Simulation summary

Crystal, Case, Method, Remark, Lower limit of log10 of the uptake-rate ratio Ru(0001)/SiOCH at 150 °C, Lower limit of log10 of the uptake-rate ratio Ru(0001)/SiOCH at 250 °C, Lower limit of log10 of the uptake-rate ratio Ru(0001)/SiOCH at 350 °C, "Upper bound on log10 of the uptake-rate ratio, Ru(0001) to SiOCH, at 150 °C", "Upper bound on log10 of the uptake-rate ratio, Ru(0001) to SiOCH, at 250 °C", "Upper bound on log10 of the uptake-rate ratio, Ru(0001) to SiOCH, at 350 °C"
"bare Ru(0001) versus methylated amorphous SiO2 (a model of SiOCH), with 2.8 Si-CH3 and 1.4 OH per nm²", "initial uptake of (ethylcyclopentadienyl)(pyrrolyl)ruthenium after the inhibitor acetylacetone (enol) (100 Pa; a layer with a one-molecule gap in each cell wherever it stays), precursor at 10 Pa", transition-state theory on rev-vdW-DF2//r2SCAN+rVV10 (no better than guessing on published processes), "this method missed its lab check on sticking probabilities; first steps on ideal surfaces, not a film's selectivity; one patch of a glass that a learned potential made; the limits are for a further step that takes 1 s or no time; the slab may have a lower form; this approach missed its lab check on selectivity; uptake on Ru(0001) is rough", 10.2, 5.0, 1.7, 12.8, 10.5, 8.9